Simulation summary

Within r2SCAN + SOC, tetragonal ZnIn2GeN4 [I-42m] is found to have a spin splitting ΔE_VB of 0.00 meV and an energy separation of the spin-split conduction bands of 0.00 meV.
orthorhombic NaLa2GaS5 [Cmc21] was studied in r2SCAN + SOC, where its spin splitting ΔE_VB equals 0.00 meV and its energy separation of the spin-split conduction bands equals 0.00 meV.
Within r2SCAN + SOC, trigonal RbHgIrCl6 [P312] is found to have a spin splitting ΔE_VB of 150 meV, an energy separation of the spin-split conduction bands of 7 meV and a conduction-band spin-splitting coefficient α of 0.15 eV Å.
Within r2SCAN + SOC, Rb2Li2SiO4 [P-1] is found to have a spin splitting ΔE_VB of 0.00 meV, a valence-band spin-splitting constant of 0.00 eV Å, an energy separation of the spin-split conduction bands of 0.00 meV and a conduction-band spin-splitting coefficient α of 0.00 eV Å.
cubic SrCaSi [F-43m] was studied in r2SCAN + SOC, where its spin splitting ΔE_VB equals 0.00 meV and its energy separation of the spin-split conduction bands equals 0.00 meV.
C16H14N4O3S [P-1] was studied in r2SCAN + SOC, where its spin splitting ΔE_VB equals 0.00 meV, its valence-band spin-splitting constant equals 0.00 eV Å, its energy separation of the spin-split conduction bands equals 0.00 meV and its conduction-band spin-splitting coefficient α equals 0.00 eV Å.
C17H14FNO3 [P21] was studied in r2SCAN + SOC, where its spin splitting ΔE_VB equals 0.00 meV and its energy separation of the spin-split conduction bands equals 0.00 meV.
triclinic CsCO2N4 [P-1] was studied in r2SCAN + SOC, where its spin splitting ΔE_VB equals 0.00 meV, its valence-band spin-splitting constant equals 0.00 eV Å, its energy separation of the spin-split conduction bands equals 0.00 meV and its conduction-band spin-splitting coefficient α equals 0.00 eV Å.
Tl2Cd3F8 [C2/m] was studied in r2SCAN + SOC, where its spin splitting ΔE_VB equals 0.00 meV, its valence-band spin-splitting constant equals 0.00 eV Å, its energy separation of the spin-split conduction bands equals 0.00 meV and its conduction-band spin-splitting coefficient α equals 0.00 eV Å.
monoclinic C13H15NOS2 [P21] was studied in r2SCAN + SOC, where its spin splitting ΔE_VB equals 3 meV and its energy separation of the spin-split conduction bands equals 0.00 meV.
Within r2SCAN + SOC, hexagonal CoAuO2 [P63/mmc] is found to have a spin splitting ΔE_VB of 0.00 meV, a valence-band spin-splitting constant of 0.00 eV Å, an energy separation of the spin-split conduction bands of 0.00 meV and a conduction-band spin-splitting coefficient α of 0.00 eV Å.
tetragonal RbNaF2 [P4/nmm] was studied in r2SCAN + SOC, where its spin splitting ΔE_VB equals 0.00 meV, its valence-band spin-splitting constant equals 0.00 eV Å, its energy separation of the spin-split conduction bands equals 0.00 meV and its conduction-band spin-splitting coefficient α equals 0.00 eV Å.
Within r2SCAN + SOC, trigonal NaLiCdTe2 [P3m1] is found to have a spin splitting ΔE_VB of 0.00 meV, an energy separation of the spin-split conduction bands of 5 meV and a conduction-band spin-splitting coefficient α of 0.33 eV Å.
Within r2SCAN + SOC, monoclinic CsLa(SeO3)2 [C2/c] is found to have a spin splitting ΔE_VB of 0.00 meV, a valence-band spin-splitting constant of 0.00 eV Å, an energy separation of the spin-split conduction bands of 0.00 meV and a conduction-band spin-splitting coefficient α of 0.00 eV Å.
Within r2SCAN + SOC, rhombohedral Cs3Na3CdBr8 [R-3m] is found to have a spin splitting ΔE_VB of 0.00 meV, a valence-band spin-splitting constant of 0.00 eV Å, an energy separation of the spin-split conduction bands of 0.00 meV and a conduction-band spin-splitting coefficient α of 0.00 eV Å.
monoclinic strontium metaborate [Cc] was studied in r2SCAN + SOC, where its spin splitting ΔE_VB equals 4 meV and its energy separation of the spin-split conduction bands equals 0.00 meV.